Calculated properties

We ran DFT-HSE06 on a vanadium-for-Ti substitution in δ′-Ti2N (5% V) and found that its density of electronic states g(E) within roughly 0.4 eV on either side of the Fermi level is 0.323 states/eV per atom.
When a neutral Cu vacancy in TiIrCuAl (F-43m) (32-atom cell) is calculated with mBEEF, the density of electronic states g(E) within roughly 0.4 eV on either side of the Fermi level is 0.647 states/eV per atom.